With r2SCAN, initial state alone, we obtain for Ga2Te3 in Cc (element: Te) a mean initial-state estimate of the Te 3d5/2 binding energy of 571.85 eV and a range of the initial-state estimates of Te 3d5/2 over the sites of 0.72 eV.